1. MoPt2-type Pt2V (Immm, No. 71): PBEsol+SOC electronic DOS in a window of about ±0.2 eV centered on the Fermi energy 0.707 states/eV per atom
2. monoclinic Ru2Ba4SO7 (C2/m, No. 12): r2SCAN meta-GGA mean bond length between the Ru site and its 6 nearest neighbours 2.070 angstrom
3. Ca3YNP2 (Immm): r2SCAN meta-GGA me* 0.29 m0
4. hexagonal VSnS2Se2 (P-6m2, No. 187): HSE06 hybrid DFT computed band gap Eg 0.00 eV
5. tetragonal La5BaS8 (I-4, No. 82): GGA-PBEsol C33 143.4 GPa, C44 36.44 GPa, Poisson's ratio from the Hill-averaged bulk and shear moduli 0.285, longitudinal sound velocity vl (polycrystalline) 4.849 km/s, transverse sound velocity vt of the polycrystalline aggregate 2.659 km/s, Debye temperature from elastic constants 307.9 K
6. tetragonal Pt5ScSb (P4/mmm, No. 123), under uniaxial strain of +3.6% in the [100] direction: HISS+SOC computed band gap Eg 0.00 eV
7. O3-cobalt dioxide: rev-vdW-DF2 electronic DOS in a window of about ±0.2 eV centered on the Fermi energy 0.872 states/eV per atom, average Fermi velocity 1.534 10⁵ m/s, spin polarisation of the electronic states near the Fermi level -52.68 %, maximum site-projected spin moment 0.597 Bohr magnetons
8. hexagonal Sn4Si2TeSe (P-6m2, No. 187): MS1 computed band gap Eg 0.00 eV
9. monoclinic AlGaN2 (Cm, No. 8), -0.8% isotropic strain within the (001) plane: GGA-PBEsol computed band gap Eg 2.96 eV
10. tetragonal GeTiO3 (P4mm, No. 99), at 8 GPa: HSEsol computed band gap Eg 2.52 eV
11. trigonal Zn3Hg3Se5Te (P3m1, No. 156): SevenNet-l3i5 (machine-learned potential) E_form -0.40 eV/atom
12. monoclinic BiAlO3 (C2/m, No. 12): GGA-PBEsol (remark: doubtful: two programs disagree under PBEsol) hole conductivity effective mass (directional harmonic mean) 1.838 m0
13. cubic ZnIrBa2S6 (Fm-3m, No. 225): GGA-PBEsol density ρ 5.601 g/cm^3, ⟨dNN⟩ 2.556 angstrom, unit-cell edge length a 9.507 angstrom, mean bond length between the S site and its 2 nearest neighbours 2.377 angstrom
14. ScGeNO2 (I212121), on the lattice of ScHfNO2: TM hole conductivity effective mass (directional harmonic mean) 1.315 m0
15. orthorhombic aluminum niobate (P2_12_12, No. 18), -0.5% isotropic strain within the (100) plane: SevenNet-l3i5 (machine-learned potential) strain-induced change in total energy 0.493 meV per atom, average in-plane stress (tensile positive) -1.501 GPa
16. KCN5O2 (Cc): HSE06 hybrid DFT computed smallest valence-to-conduction band gap at the same k-point 4.330 eV